Simulation summary

## MgHg$_4$SeS$_4$ (space group P2$_1$)
r²SCAN+rVV10 results
total magnetic moment per atom: 0.0 μB per atom

## Ti$_2$(OH)$_2$C (space group R$\bar{3}$m)
r²SCAN+D4 results
total magnetic moment per atom: 0.0 μB per atom

## CoGe$_2$As$_4$ (space group P$\bar{3}$m1)
r2SCAN meta-GGA results
total magnetic moment per atom: 0.0 μB per atom

## Cu$_{16}$Al$_{16}$GeTe$_{15}$S$_{16}$ (space group P1)
B3LYP results
total magnetic moment per atom: 0.0 μB per atom

## Li2CaBeAl2N4 (space group Pc)
HSEsol results
total magnetic moment per atom: 0.0 μB per atom

## Li$_5$Ca$_4$MgSiPN$_8$ (space group Pm)
PBE0 results
total magnetic moment per atom: 0.0 μB per atom

## V$_5$Se$_8$ (space group P$\bar{1}$)
DFT (PBEsol) results
total magnetic moment per atom: 0.0 μB per atom

## 1T-ZrTe$_2$ (space group P$\bar{3}$m1)
r²SCAN+D4 results
total magnetic moment per atom: 0.0 μB per atom

## CsInB$_2$N$_2$ (space group C2)
r²SCAN+rVV10 results
total magnetic moment per atom: 0.0 μB per atom

## LiAg$_{24}$Ca$_7$F$_{48}$ (space group P1)
r2SCAN meta-GGA results
remark: the magnetic order is undecided
total magnetic moment per atom: 0.1 μB per atom

## CdAs$_2$ (space group I4$_1$22)
r2SCAN meta-GGA results
total magnetic moment per atom: 0.0 μB per atom

## AuGe$_7$V$_{16}$O$_{48}$ (space group P$\bar{1}$)
r²SCAN+U results
remark: the magnetic order is undecided
total magnetic moment per atom: 0.1 μB per atom

## Ni3AuN (space group Pm-3m)
DFT (PBEsol) results
remark: the magnetic order is undecided
total magnetic moment per atom: 0.1 μB per atom

## La$_3$Ge$_5$ (space group R32)
r2SCAN meta-GGA results
total magnetic moment per atom: 0.0 μB per atom

## VNi$_5$ (space group P2/m)
r2SCAN meta-GGA results
total magnetic moment per atom: 0.3 μB per atom

## CaMg$_7$WO$_4$(SO$_4$)$_7$ (space group P1)
r²SCAN0 results
total magnetic moment per atom: 0.0 μB per atom

## LaYPd$_2$As$_2$O$_2$ (space group P4mm)
r2SCAN meta-GGA results
total magnetic moment per atom: 0.0 μB per atom

## Mn(SeO$_3$)$_2$ (space group P2$_1$/c)
HSE06 hybrid DFT results
remark: the magnetic order is undecided
total magnetic moment per atom: 0.0 μB per atom

## AlW$_6$N$_9$ (space group P6$_3$/mcm)
r2SCAN meta-GGA results
total magnetic moment per atom: 0.0 μB per atom

## Ba$_4$Hf$_3$O$_9$F$_2$ (space group P4/nmm)
r²SCAN+rVV10 results
total magnetic moment per atom: 0.0 μB per atom

## Ti$_2$Rh$_6$B (space group Fm$\bar{3}$m)
r2SCAN meta-GGA results
total magnetic moment per atom: 0.0 μB per atom

## MoAs23Te24Se24 (space group P1)
r²SCAN+rVV10 results
total magnetic moment per atom: 0.0 μB per atom

## Zr$_5$Ge$_4$ (space group R3)
r2SCAN meta-GGA results
total magnetic moment per atom: 0.0 μB per atom

## Co2Ti3O8 (space group R-3m)
r²SCAN+U results
total magnetic moment per atom: 0.0 μB per atom